Compound; Symmetry; Case; Theory; Remark; Result
B-Ta2O5; C2/c; H on O's site, on the 8f site with 2 Ta neighbours at a mean 1.92 Å; HSE06 hybrid DFT; this method missed its lab check on levels; emission linewidth at room temperature for hole capture by the 0 charge state 0.66 eV
β-Si3N4; -; zinc interstitial defect (Zn_i); DD-RSH-CAM; "a lower state may be missing; this method missed its lab check on levels"; free-to-bound emission linewidth at room temperature (electron capture in charge state +2) 0.70 eV
InAl7N8; Cm, no. 8; arsenic substituting for nitrogen (As_N), chemically ordered alloy, 2a site, 4 Al neighbors, mean bond length 1.94 Å; DD-RSH-CAM; -; free-to-bound emission linewidth at room temperature (electron capture in charge state +1) 0.57 eV
Si; -; substitutional copper (Cu_Si); DD-RSH-CAM; this method missed its lab check on levels; emission linewidth at room temperature for hole capture by the -1 charge state 0.24 eV
ScAl7N8; Cm, no. 8; silicon substituting for aluminum (Si_Al), ordered alloy, Wyckoff position 4b, coordinated by 4 N at an average distance of 1.89 Å; DD-RSH-CAM; "a lower state may be missing; a charge may not be stable; this method missed its lab check on levels"; emission linewidth at room temperature for hole capture by the 0 charge state 0.78 eV
Pb2ZrTiO6; R3m; interstitial H; DD-RSH-CAM; "a lower state may be missing; this method missed its lab check on levels"; emission linewidth at room temperature for hole capture by the 0 charge state 0.72 eV
MgO; -; scandium substituting for magnesium (Sc_Mg); HSE06 hybrid DFT; this method missed its lab check on levels; emission linewidth at room temperature for hole capture by the 0 charge state 0.78 eV
In4AsP3; P-43m, no. 215; molybdenum interstitial defect (Mo_i), atomically ordered alloy; HSE06 hybrid DFT; "a lower state may be missing; a charge may not be stable; this method missed its lab check on levels"; emission linewidth at room temperature for hole capture by the +1 charge state 0.23 eV
AlSb; -; sulfur substituting for antimony (S_Sb); HSE06 hybrid DFT; this method missed its lab check on levels; emission linewidth at room temperature for hole capture by the 0 charge state 0.19 eV
monoclinic HfO2; P21/c; Re on Hf's site; DD-RSH-CAM; -; free-to-bound emission linewidth at room temperature (electron capture in charge state +1) 0.88 eV
GaN; -; chromium substituting for gallium (Cr_Ga); DD-RSH-CAM; this method missed its lab check on levels; emission linewidth at room temperature for hole capture by the 0 charge state 0.60 eV
h-BN; -; molybdenum interstitial defect (Mo_i); DD-RSH-CAM; "a lower state may be missing; this method missed its lab check on levels"; emission linewidth at room temperature for hole capture by the 0 charge state 0.49 eV
GaAs; -; tantalum interstitial defect (Ta_i); DD-RSH-CAM; "a lower state may be missing; this method missed its lab check on levels"; emission linewidth at room temperature for hole capture by the +1 charge state 0.25 eV
GaAl7N8; Cm, no. 8; tantalum substituting for gallium (Ta_Ga), atomically ordered alloy; DD-RSH-CAM; -; emission linewidth at room temperature for hole capture by the +1 charge state 0.65 eV
3C-SiC; -; scandium substituting for silicon (Sc_Si); HSE06 hybrid DFT; not checked against measurements; free-to-bound emission linewidth at room temperature (electron capture in charge state 0) 0.49 eV
AlN; -; cerium substituting for aluminum (Ce_Al); HSE06 hybrid DFT; not checked against measurements; free-to-bound emission linewidth at room temperature (electron capture in charge state +1) 0.63 eV